Computed values

When Al on Ti's site in rutile TiO2 (P42/mnm) (charge +1, spin 1, about Cs symmetry, nucleus: Ti with 6 O at 1.83 to 2.15 Å, 2.15 Å from the atom with the most spin) is calculated with r²SCAN on HSE06 geometries (remark: in a test radical the isotropic part was over 25% off the all-electron value), the isotropic ⁴⁷Ti hyperfine coupling a is 4.02 MHz and the axial ⁴⁷Ti hyperfine coupling b (A∥ = a + 2b) is -0.06 MHz.